Simulation summary

At the transition-state theory on HSE06-D3(BJ)//r2SCAN+rVV10 level, the reaction O-H* + HfCl4 → O-HfCl3* + HCl on hydroxylated rutile SnO2(110) (4.7 terminal and 4.7 bridging OH per nm²) (1.29 nm² supercell, gas pressure 10 Pa) (remark: r2SCAN+rVV10 missed its lab check on sticking probabilities; sensitive to the slab's thickness) shows a kB T² d ln k/dT for the reaction from the adsorbed state at 250 °C of 0.79 eV, a log10(k/s⁻¹) from the adsorbed state at 250 °C of 4.3, a lg(k_rev/s⁻¹), T = 250 °C of 10.3 and a log10 of the reactive sticking probability at 250 °C of 0.0.